Within ωB97X-D3(BJ) (ωB97X-V for some structures), the homogeneous gas-phase protolytic reaction between RuCl2(CO)3 and CH3OH producing Ru(CH3O)Cl(CO)3 and HCl is found to have an activation entropy at 298 K and 1 bar relative to the separated reactants on the singlet surface of -166.9 J/(mol K) and a ΔE_ZPE (singlet TS minus separated reactants) of -6.3 kJ/mol. Within ωB97X-D3(BJ), the first-order saddle point along the gas-phase abstraction path from TaCl5 + GeH3 to TaCl4 + GeH3Cl (doublet path) is found to have an imaginary frequency ν‡ (absolute value) of 41 cm-1, a length of the additional Ta-Ge bond between the two reactants of 2.85 Å, a Mayer bond order of the extra tantalum–germanium bond connecting the two reactant fragments of 0.51, a Hirshfeld partial charge summed over the first reactant's atoms of -0.13 e and a fragment spin population of reactant 1 of 0.55. A surface Hf atom (bonded to 6 O; 0.8 Å below the adsorbate-free surface's top heavy atom) beside intact adsorbed H2O2 on bare m-HfO2(001) surface (coverage 0.95 per nm²) was studied in r2SCAN ΔSCF on r2SCAN+rVV10 geometries (remark: its lab check passed, but had no case like this; the surface is metastable, as it has a lower form; at best metastable, as a reacted form is lower; a bond of the surface opens; less sure for a transition metal in a compound), where its ΔBE(Hf 4f7/2) vs. the substrate peak equals -0.09 eV, its Hf 4f7/2 CLS in the initial-state approximation, relative to the substrate peak equals -0.25 eV and its ΔBE_final(Hf 4f7/2) vs. substrate peak equals 0.16 eV. The reaction SiHCl3(g) → SiCl3* + H* (dissociative adsorption) at facing atoms of two dimer rows (bare Si and bare Si) on clean Si(001)-2×1 (2.36 nm² cell) was studied in r2SCAN+rVV10 (remark: this method missed its lab check on barriers; a bare dimer is flat rather than buckled in some state; a spin crossing wasn't calculated), where its transition-state energy above the adsorbed reactants equals 0.82 eV, its transition-state energy relative to the separated reactants equals 0.39 eV, its activation energy of the backward reaction equals 2.63 eV and its overall barrier E_b (biggest climb from any state to a downstream state in the energy diagram) equals 0.82 eV. Within ωB97M-V/C-PCM//B3LYP-D4, HF-induced Ge–F bond rupture in Ge(OH)3-F in aqueous media (3 further explicit waters, etchant at 1 mol/L, associative path) (remark: this method missed its lab check; the change with temperature is unreliable) is found to have a lg(k/s⁻¹) per bond from Eyring theory at 80 °C and c(etchant) = 1 mol/L of 7.5. Within r²SCAN, an ordered alloy with yttrium at a site fraction x = 1/4 on the aluminum sublattice of AlN [P6_3mc] (wurtzite structure, neutral Al3YN4 cell of symmetry P3m1, Y fills whole (0001) planes, in tension along [0001], other stresses relaxed) (remark: the cell distorts with no load, and only one orientation of that was followed; a plane has slipped, so the cell is no longer wurtzite) is found to have a strain energy at 13.8% tensile strain of 208.5 meV/atom, a strain energy at 15% tensile strain of 236.5 meV/atom and a strain energy at 16.2% tensile strain of 266.4 meV/atom. Within B2GP-PLYP-D3(BJ)//ωB97X-D3(BJ), the gas-phase dissociative electron attachment e⁻ + BMe2(CH2SiMe3) → BMe(CH2SiMe3)⁻ + CH3 (remark: not checked against measurements) is found to have a thermodynamic energy threshold E_thr at 0 K of 4.30 eV. the aqueous cleavage of the B-O bond of B(OH)F-OSi(OH)3 (a cluster model of borosilicate glass) by HF with H3O⁺ (3 further explicit waters, etchant at 1 mol/L, its parts already together, associative path) was studied in ωB97M-V/SMD//B3LYP-D4 (remark: this method missed its lab check), where its G_rel of the reactant complex (RC) at 25 °C, with the infinitely separated reactants set to zero equals 18.3 kJ/mol.